{"compound": "Y2SiO5(11-1) with a CuTe(001) overlayer", "method": "r2SCAN+rVV10 with HSE06 band edges", "remark": "this method failed a lab check: a barrier's change between two metals on one substrate", "electron barrier [eV]": 4.15, "hole barrier [eV]": 2.41}
{"compound": "InGaP2(001) [zincblende (100)]/Pb2ZrTiO6(110) [perovskite (100)] interface", "method": "r2SCAN+rVV10", "work of separation [J/m²]": 1.28, "shortest distance across [Å]": 1.88, "interface dipole [eV]": 0.96}
{"compound": "Re(0001) contact to ML ZrS3", "method": "r2SCAN+rVV10 with HSE06 band edges", "remark": "the sheet didn't stay whole; this method failed a lab check: a barrier's change between two contacts, against spectra", "electron barrier [eV]": 0.094, "hole barrier [eV]": 1.929}
{"compound": "Ta4AlC3(0001)/Sr2PdO3(001) interface", "method": "r2SCAN+rVV10", "remark": "this method failed a lab check: work of separation", "work of separation [J/m²]": 2.00}
{"compound": "Cmcm Sr3Sn2O7(100) on Pbca PdSe2(001)", "method": "r2SCAN+rVV10", "work of separation [J/m²]": 0.48, "shortest distance across [Å]": 2.57, "interface dipole [eV]": -1.21}
{"compound": "a-MgO deposited on In2AsP", "method": "r2SCAN with hybrid band edges", "remark": "a learned potential made the glass; this method failed its lab check", "electron barrier [eV]": 2.542, "hole barrier [eV]": 2.375}
{"compound": "La5Si3 on top of Si(111), with interfacial S", "method": "r2SCAN with HSE06 band edges", "remark": "this method failed its lab check", "electron barrier [eV]": 0.41, "hole barrier [eV]": 0.71}
{"compound": "CuPd(110) on In2O3(110) (bixbyite structure)", "method": "r2SCAN+rVV10", "remark": "this method failed a lab check: a work of adhesion's change between two substrates", "work of separation [J/m²]": 1.66, "work of adhesion (at most twice the metal's surface energy) [J/m²]": 1.66, "contact angle [degrees]": 99}